We ran r2SCAN on La3HfSc2Ga6 [No. 65] and found that its mean Hf–neighbor distance (8 nearest neighbors) is 2.887 Å.